Computed values

rev-vdW-DF2 run on α-cristobalite SiO2(101) with 4.9 NH2 per nm², band of the rock of NH2 bonded to Si (mixed with the motion of the slab's own bonds; Si-N stretch of NH2 bonded to Si; 4 modes per cell) at the reacting site after the step N-H* + HfCl4 → N-HfCl3* + HCl, 1.6 nm² cell (remark: such values missed their lab check in r2SCAN+rVV10; one of several forms of this termination; the product may have lower forms) finished: intensity-weighted mean harmonic frequency = 884 1/cm
HSE06 at r2SCAN's lattice run on monoclinic HfO2 (space group P21/c), Ti on Hf's site next to interstitial H, charge 0, C1 symmetry, local vibrational mode: the 2nd highest of 3, a bend or wag of H across its bond to O finished: harmonic vibrational wavenumber = 988 1/cm